{"compound": "tetragonal Ba4 Bi3 Li4 Sb1", "space_group": "I4mm", "method": "SevenNet-0 (machine-learned potential)", "G_VRH [GPa]": 15.78, "VRH Young's modulus [GPa]": 40.54, "highest phonon frequency at q = 0 for the cell used in the calculation [cm-1]": 263.9, "mixing enthalpy with respect to P4/nmm LiBaBi and P4/nmm LiBaSb [meV per atom]": 1.485, "ν (Hill average)": 0.285, "speed of sound (longitudinal, polycrystalline) [km s⁻¹]": 3.028}
{"compound": "orthorhombic Co2 Ge1 Ir1 Ni3 Si5", "space_group": "Pmm2", "method": "MACE-MPA-0 (machine-learned potential)", "G_VRH [GPa]": 51.94, "VRH Young's modulus [GPa]": 141.7, "highest phonon frequency at q = 0 for the cell used in the calculation [cm-1]": 370.2, "ν (Hill average)": 0.364, "speed of sound (longitudinal, polycrystalline) [km s⁻¹]": 5.513, "polycrystalline shear wave velocity [km s⁻¹]": 2.549}
{"compound": "hexagonal Ru5 W1", "space_group": "P-62m", "method": "MACE-MPA-0 (machine-learned potential)", "G_VRH [GPa]": 174.6, "VRH Young's modulus [GPa]": 452.0, "elastic tensor component C11 [GPa]": 612.8, "elastic tensor component C12 [GPa]": 241.5, "elastic tensor component C13 [GPa]": 230.9, "elastic tensor component C33 [GPa]": 662.3}
{"compound": "trigonal I1 K1 O6 Pt1", "space_group": "P312", "method": "MACE-MPA-0 (machine-learned potential)", "G_VRH [GPa]": 23.81, "VRH Young's modulus [GPa]": 61.18, "elastic tensor component C11 [GPa]": 131.4, "elastic tensor component C12 [GPa]": 52.33, "elastic tensor component C13 [GPa]": 21.25, "elastic tensor component C33 [GPa]": 45.67}
{"compound": "orthorhombic Co5 Mo3", "space_group": "Cmmm", "method": "PET-OMat-S (machine-learned potential)", "G_VRH [GPa]": 106.9, "VRH Young's modulus [GPa]": 278.4, "highest phonon frequency at q = 0 for the cell used in the calculation [cm-1]": 259.5, "ν (Hill average)": 0.302, "speed of sound (longitudinal, polycrystalline) [km s⁻¹]": 6.187, "polycrystalline shear wave velocity [km s⁻¹]": 3.295}
{"compound": "monoclinic Ag2 Cd1 S3 Se1 Sn1", "space_group": "Cm", "method": "PET-OMat-S+D3(BJ) (machine-learned potential)", "G_VRH [GPa]": 13.67, "VRH Young's modulus [GPa]": 37.88, "ν (Hill average)": 0.385, "speed of sound (longitudinal, polycrystalline) [km s⁻¹]": 3.762, "polycrystalline shear wave velocity [km s⁻¹]": 1.625, "Debye temperature derived from elastic moduli [K]": 187.1}
{"compound": "CdZn2SSe2", "space_group": "I-4m2", "method": "Stillinger-Weber (force field)", "G_VRH [GPa]": 34.10, "VRH Young's modulus [GPa]": 88.18, "elastic tensor component C11 [GPa]": 114.9, "elastic tensor component C12 [GPa]": 41.40, "elastic tensor component C13 [GPa]": 54.62, "elastic tensor component C33 [GPa]": 107.9}
{"compound": "LiOH", "space_group": "Ama2", "method": "DFT (PBEsol)", "G_VRH [GPa]": 31.28, "VRH Young's modulus [GPa]": 78.04, "ν (Hill average)": 0.247, "speed of sound (longitudinal, polycrystalline) [km s⁻¹]": 7.304, "polycrystalline shear wave velocity [km s⁻¹]": 4.232, "Debye temperature derived from elastic moduli [K]": 711.6}
{"compound": "rhombohedral Ga1 In7 Se8", "space_group": "R3m", "method": "PET-MAD-S 1.6+D3(BJ) (machine-learned potential)", "G_VRH [GPa]": 16.39, "VRH Young's modulus [GPa]": 41.64, "elastic tensor component C11 [GPa]": 72.86, "elastic tensor component C12 [GPa]": 24.32, "elastic tensor component C13 [GPa]": 12.54, "elastic tensor component C33 [GPa]": 41.72}
{"compound": "Pb4SSeTe2", "space_group": "C2/m", "method": "PET-MAD-S 1.6 (machine-learned potential)", "G_VRH [GPa]": 22.11, "VRH Young's modulus [GPa]": 56.95, "ν (Hill average)": 0.288, "speed of sound (longitudinal, polycrystalline) [km s⁻¹]": 3.072, "polycrystalline shear wave velocity [km s⁻¹]": 1.677, "Debye temperature derived from elastic moduli [K]": 176.2}
{"compound": "LaCeIr2Ga6", "space_group": "Amm2", "method": "PET-OMat-S (machine-learned potential)", "G_VRH [GPa]": 21.49, "VRH Young's modulus [GPa]": 59.42, "highest phonon frequency at q = 0 for the cell used in the calculation [cm-1]": 241.6, "mixing enthalpy with respect to I4mm CeIrGa3 and I4mm LaIrGa3 [meV per atom]": 3.572, "ν (Hill average)": 0.383, "speed of sound (longitudinal, polycrystalline) [km s⁻¹]": 3.541}
{"compound": "monoclinic Fe2 Ni3", "space_group": "C2/m", "method": "MACE-MPA-0 (machine-learned potential)", "G_VRH [GPa]": 83.36, "VRH Young's modulus [GPa]": 217.7, "ν (Hill average)": 0.306, "speed of sound (longitudinal, polycrystalline) [km s⁻¹]": 5.958, "polycrystalline shear wave velocity [km s⁻¹]": 3.151, "Debye temperature derived from elastic moduli [K]": 466.2}